According to PBEsol on HSE06 geometries, the S_Si-Ge_Si complex in diamond cubic silicon (charge +1, spin 1/2, about C3v symmetry, nucleus: Si with 4 Si at 2.35 to 2.36 Å, 5.76 Å from the atom with the most spin, mean of 3 alike) has an atomic spin population (Voronoi partitioning) of 0.014 electrons.
According to HSE06, the Zr_Hf-Ti_Hf complex in monoclinic hafnium oxide in No. 14 (charge -2, spin 1, about C1 symmetry, nucleus: Ti with 7 O at 2.14 to 2.34 Å, part of the defect and with the most spin) has an atomic spin population (Voronoi partitioning) of 1.612 electrons, a PAW-sphere s spin population of the atom of 0.008 electrons, an integrated p spin density inside the atomic PAW sphere of 0.011 electrons and an atomic d spin population ρ_d (PAW sphere) of 1.513 electrons.
According to DD-PBE0 on HSE06 geometries, the Cᵢ-Ti_Si complex in 4H-silicon carbide (4H polytype, charge +1, spin 1/2, on the quasi-cubic site of Si, about Cs symmetry, nucleus: Si with 4 C at 1.86 to 1.93 Å, 4.54 Å from the atom with the most spin) (remark: this charge is never the stable one) has an atomic spin population (Voronoi partitioning) of 0.020 electrons.
According to HSE06, S on Ge's site next to Si on Ge's site in diamond-cubic Ge in Fd-3m (at the measured lattice, charge +1, spin 1/2, about Cs symmetry, nucleus: Ge with 4 Ge at 2.42 to 2.44 Å, 2.42 Å from the atom with the most spin) has an atomic spin population (Voronoi partitioning) of 0.040 electrons, an integrated p spin density inside the atomic PAW sphere of 0.008 electrons and an atomic d spin population ρ_d (PAW sphere) of 0.005 electrons.
At the PBEsol on HSE06 geometries level, the W_Hf-Al_Hf complex in ordered Hf₀.₅Zr₀.₅O₂ in No. 7 (polar orthorhombic phase, Hf and Zr in alternate (001) planes, charge -1, spin 1, about C1 symmetry, nucleus: Hf with 7 O at 2.05 to 2.26 Å, 3.54 Å from the atom with the most spin) shows an atomic spin population (Voronoi partitioning) of 0.005 electrons.
According to PBEsol on HSE06 geometries, Coᵢ in sapphire (alumina) (charge 0, spin 1/2, about C1 symmetry, nucleus: Co with 4 O at 1.91 to 2.24 Å and 1 Al at 2.07 Å, part of the defect and with the most spin) (remark: this charge is never the stable one) has an atomic spin population (Voronoi partitioning) of 0.981 electrons.
According to PBEsol on HSE06 geometries, Ni_Hf in hafnon (hafnium silicate) (charge -1, spin 3/2, about Cs symmetry, nucleus: Hf with 8 O at 2.10 to 2.29 Å, 3.5 Å from the atom with the most spin, mean of 2 alike) has an atomic spin population (Voronoi partitioning) of 0.003 electrons.
At the DD-PBE0 on HSE06 geometries level, O on N's site next to Ti on Al's site in wurtzite AlN in P63mc (charge -1, spin 3/2, about C1 symmetry, nucleus: Ti with 3 N at 2.06 to 2.21 Å and 1 O at 2.16 Å, part of the defect and with the most spin) shows an atomic spin population (Voronoi partitioning) of 1.902 electrons.